First-principles data

We ran r²SCAN on GaN (space group R3m) and found that its formation energy is -0.65 eV/atom. In experiments on GaN (P63mc), the formation enthalpy is -37.7 kcal/mol, or -0.817 eV/atom (N2 equilibrium pressure).
When In$_{6}$NP$_{2}$As$_{3}$ (space group P3m1) is calculated with PET-OMAD-S (machine-learned potential), the formation energy is -0.06 eV/atom.
When Cd$_{3}$BeTe$_{3}$Se (space group R3m) is calculated with r²SCAN+D3(BJ), the formation energy is -0.53 eV/atom.
We ran PBEsol on Al$_{3}$CuAu$_{2}$Y$_{3}$ (space group P$\bar{6}$2m) and found that its formation energy is -0.73 eV/atom.
We ran HSE06 on Ta$_{2}$Si (space group I4/mcm) and found that its formation energy is -0.67 eV/atom. Experimentally, it has a formation enthalpy of -127 kJ/mol (298 K).
When Sn$_{2}$Ir$_{3}$CoSc$_{6}$ (space group I4mm) is calculated with HSE06 (remark: doubtful), the formation energy is -0.91 eV/atom.
We ran rMS-RPBEl on Rh$_{4}$Cr (space group I4/m) and found that its formation energy is -0.08 eV/atom.
When Rb2SF4Cl2 (space group I4/m) is calculated with PBEsol, the formation energy is -1.81 eV/atom.
When Zn$_{2}$RuHf$_{3}$ (space group P4/mmm) is calculated with HSE06 (remark: doubtful: it includes the strain energy of another functional's geometry), the formation energy is -0.44 eV/atom.
We ran LDA on Hg$_{4}$ZnSSeTe$_{3}$ (space group Cm) (remark: doubtful: it includes the strain energy of another functional's geometry) and found that its formation energy is -0.24 eV/atom.
When Zr$_{3}$Al (space group P6$_{3}$/mmc) is calculated with PET-OMAD-S (machine-learned potential), the formation energy is -0.29 eV/atom.
We ran PBEsol on GaScN$_{2}$ (space group Pmm2) and found that its formation energy is -1.07 eV/atom.
When InNi$_{6}$Mo (space group P4/mmm) is calculated with HSE06 (remark: doubtful: it includes the strain energy of another functional's geometry), the formation energy is 0.04 eV/atom.
When Ga7P2As2Sb3 (space group I-4m2) is calculated with r²SCAN, the formation energy is -0.32 eV/atom.
We ran r²SCAN on AlInO$_{3}$ (space group Cmc2$_{1}$) (remark: doubtful: it includes the strain energy of another functional's geometry) and found that its formation energy is -2.49 eV/atom.
When Mg2Zn2SeTe3 (space group Cm) is calculated with r²SCAN, the formation energy is -0.87 eV/atom.
When Ga$_{2}$In$_{2}$AsP$_{3}$ (space group C2) is calculated with HSE06, the formation energy is -0.41 eV/atom.
We ran LDA on Sc$_{2}$LaNO$_{2}$ (space group P$\bar{3}$m1) and found that its formation energy is -3.03 eV/atom.
When calcite LuBO$_{3}$ is calculated with LDA, the formation energy is -3.37 eV/atom.
When Ta$_{3}$As (space group Pm$\bar{3}$n) is calculated with PBEsol, the formation energy is -0.21 eV/atom.
When MgSbO$_{2}$F (space group P2$_{1}$/m) is calculated with rVV10, the formation energy is -2.37 eV/atom.
We ran HSE06 on HfS$_{2}$ (space group Pca2$_{1}$) (remark: doubtful: it includes the strain energy of another functional's geometry) and found that its formation energy is -1.59 eV/atom.
We ran r²SCAN-L on In$_{2}$NP (space group Pmc2$_{1}$) and found that its formation energy is -0.13 eV/atom.
We ran HSE06 on AgZr$_{2}$As$_{4}$ (space group P$\bar{4}$m2) and found that its formation energy is -0.79 eV/atom.